First-principles data

Crystal	Space group	System	Method	Isotropic ¹³C hyperfine coupling constant [MHz]	Axial component b of the carbon-13 hyperfine tensor (A∥ = a + 2b) [MHz]	Voronoi spin population of the atom [electrons]
C	Fd$\bar{3}$m	substitutional Re, charge 0, spin 1/2, about D2d symmetry, nucleus: C with 4 C at 1.51 to 1.56 Å, 2.58 Å from the atom with the most spin, mean of 4 alike	PBEsol on HSE06 geometries	46.7	3.10	0.027
4H-SiC	P6$_{3}$mc	Os at the Si position, 4H polytype, charge -1, spin 1/2, on the hexagonal site of Si, about Cs symmetry, nucleus: C with 4 Si at 1.88 to 1.90 Å, 4.77 Å from the atom with the most spin, mean of 2 alike	PBEsol on HSE06 geometries	26.8	1.19	0.016